Calculated properties

[r2SCAN+rVV10] AcScTeO6 (P312, trigonal), (11-20)-oriented surface, 8.0 Å film: surface energy = 1.52 J/m²
[EAM (force field)] Fe2Pt4Ni3 (C2/m, monoclinic), (110)-oriented surface, 10.2 Å film: surface energy = 2.65 J/m²
[r2SCAN] InAl4As3Sb2 (Imm2, orthorhombic), (010)-oriented surface, 4.2 Å film: surface energy = 0.57 J/m²
[r2SCAN] Hf2NiZnN (P4/nmm, tetragonal), (100)-oriented surface, 11.9 Å film: surface energy = 1.74 J/m²
[MACE-MPA-0+D3(BJ) (machine-learned potential)] BaMgS2 (Pnma), (001) surface, 6.9 Å film: surface energy = 0.74 J/m²
[HSE06] In6AsSb5 (Amm2, orthorhombic), (110)-oriented surface, 8.4 Å film (remark: doubtful: it includes the strain energy of another functional's geometry): surface energy = 0.32 J/m²
[MEAM (force field)] Co2Ni (I4/mmm, tetragonal), (100)-oriented surface, 4.9 Å film: surface energy = 2.05 J/m²
[HSE06] Ru3PtGa4 (R-3m, rhombohedral), (10-10)-oriented surface, 3.7 Å film (remark: doubtful: it includes the strain energy of another functional's geometry): surface energy = 2.10 J/m²
[HSE06] VHf2NbC4 (C2/m, monoclinic), (010)-oriented surface, 6.3 Å film (remark: doubtful: it includes the strain energy of another functional's geometry): surface energy = 3.29 J/m²
[WC] SrGaN (P4/nmm), (100) surface, 9.4 Å film (remark: doubtful: it includes the strain energy of another functional's geometry): surface energy = 1.02 J/m²
[PET-OMat-S (machine-learned potential)] Ta8Pt (I4/mmm, tetragonal), (100)-oriented surface, 14.4 Å film: surface energy = 3.00 J/m²
[HSE06] Ga2V2O7 (C2/m, monoclinic), (110)-oriented surface, 4.9 Å film (remark: doubtful: it includes the strain energy of another functional's geometry): surface energy = 0.61 J/m²